Crystal; Symmetry; Case; Functional; Remark; Result
tetragonal Sn2Co; I4/mcm; Sb-on-Sn substitution (SbSn), 6.25% Sb substitution; r2SCAN; -; density of states within about 0.4 eV of the Fermi level 0.490 states/eV per atom
cubic Sc6Mg2CO; Fm-3m; Cd-on-Mg substitution (CdMg), on 1 of 6 sublattice sites; r2SCAN; -; density of states within about 0.4 eV of the Fermi level 0.761 states/eV per atom
monoclinic TaHf2TiSe8; P2/m; Bi-on-Hf substitution (BiHf) (site 1 of 2), on 1 of 4 sublattice sites; SCAN+rVV10; doubtful: it includes the strain energy of another functional's geometry; substitution energy 4.9 eV
rock-salt NbC; -; Ru-on-Nb substitution (RuNb), on 1 of 16 sublattice sites; PBEsol; -; substitution energy 3.4 eV
orthorhombic Cu3Ag2Pt; Pmmm; Cd-on-Ag substitution (CdAg), on 1 of 12 sublattice sites; PET-MAD-S 1.6 (machine-learned potential); -; substitution energy -0.5 eV
Ga3Al3PSb5; Pmm2; Sn substituting for Sb (site 4 of 5), 1 in 10; HSE06; doubtful: it includes the strain energy of another functional's geometry; substitution energy 1.2 eV
YBiNb2O8; I-4; -; PBEsol; -; volume 13 Å³/atom
orthorhombic Al4AgNiCo2; Cmmm; neutral antisite Al on the Ni sublattice (AlNi), supercell size: 32 atoms; r2SCAN; doubtful: the result may have an error that comes from the set-up or the analysis; mean outward shift of the defect site's first shell of neighbours 0.026 Å
orthorhombic ordered Ga0.6Al0.4P0.8Sb0.2; Imm2; (010)-oriented surface, 5.9 Å thick film; HSE06; doubtful: it includes the strain energy of another functional's geometry; surface energy 0.8 J/m2
monoclinic WNb2S5Se; Cm; -; rVV10; -; bulk modulus 52 GPa
MgHgZn2Te4; I-4; -; PET-MAD-S 1.6+D3(BJ) (machine-learned potential); -; bulk modulus 44 GPa
CdBi2; I4122; In substituting for Cd, 1 in 8; PBEsol; -; density of states within about 0.4 eV of the Fermi level 0.219 states/eV per atom
trigonal Al2AgAu2La; P-3m1; neutral C interstitial (C(i)), 24-atom host supercell, chemical potentials taken from the elemental phases; PBEsol; doubtful: it relaxed to a cell whose proportions differ from the given one's by over 8%; formation energy 1.5 eV
monoclinic CdSbO2Cl; P21/m; (110)-oriented surface, 13.2 Å thick film; SG4; doubtful: it includes the strain energy of another functional's geometry; surface energy 0.4 J/m2
rhombohedral Y3C; R-3m; (11-20)-oriented surface, 7.1 Å thick film; rMS-RPBEl; -; work function 2.7 eV
HfAuCuZn; F-43m; (110) surface, 8.9 Å film; PBEsol; -; density of states within about 0.2 eV of the Fermi level 0.557 states/eV per atom